We ran DFT (r2SCAN) on Ba(IO3)2 [Pa-3] and found that its mass density is 3.86 g/cm3, its energy relative to competing phases is 96 meV atom⁻¹ and its atomisation energy per atom is 3.44 eV per atom. As measured, Ba(IO3)2 (C2/c) has a density of 5.23 g/cm³ (293 K).

We ran r2SCAN+rVV10 on rhombohedral MgGe3Se6 [R3, no. 146] and found that its mass density is 4.99 g/cm3, its energy relative to competing phases is 51 meV atom⁻¹ and its atomisation energy per atom is 3.50 eV per atom.